formula	system	theory	remark	C_Q(²H) [MHz]	EFG tensor asymmetry
amorphous-phase InGaZnO4	H atom (of a hydroxyl; nearest O at 1.016 and 1.55 Å; its O has Zn at 1.94 Å (which has 4 O), In at 2.15 Å (5 O), In at 2.30 Å (5 O)) at interstitial H (charge +1; as a hydroxyl; nearest metals In at 2.5 Å, Ga at 2.5 Å, Zn at 2.5 Å, In at 2.5 Å and In at 3.0 Å)	LAK on r2SCAN geometries	such values missed their lab check, which had only other elements; a learned potential made the glass	0.151	0.13
amorphous In-Ga-Zn oxide (In:Ga:Zn = 1:1:2)	H atom (neighbours Zn at 1.65 Å (which has 3 O), Zn at 1.67 Å (3 O); nearest O at 2.88 and 2.96 Å) at an O vacancy holding one H (charge -1; as H on metal; the missing O was bonded to 1 In and 2 Zn; nearest metals Zn at 1.9 Å, Zn at 2.3 Å, Zn at 2.9 Å, In at 2.9 Å and Zn at 3.3 Å)	r²SCAN	such values missed their lab check, which had only other elements; a learned potential made the glass; it may ionize in a larger cell; metals trap two of the electrons, and in HSE06 such forms are almost never as stable as charge +1; includes a lasting rearrangement of the glass; the sign means little, as η is near 1	-0.046	0.97